DFT results

compound & case & functional & remark & reaction free energy (25 °C, 1 bar of each gas) [eV] & reaction free energy (400 °C, 1 bar of each gas) [eV] & reaction free energy (900 °C, 1 bar of each gas) [eV] \\
\hline
amorphous SiC:H dielectric whose H atomic fraction is 42% (represented by Si$_{40}$C$_{44}$H$_{60}$) & reaction Si-Si + HCl → Si-Cl + H-Si of one molecule with one Si-Si bond, at one 2.49 Å bond picked for a low product, with the attacked Si bonded to 1 H, 2 C and 1 Si, and the leaving Si to 3 C and 1 Si at angles of 98°, 107° and 135° to the bond & r²SCAN+rVV10 & this method missed its lab check on reaction energies; the glass is a bond-switching model & -0.40 & 0.23 & 1.04 \\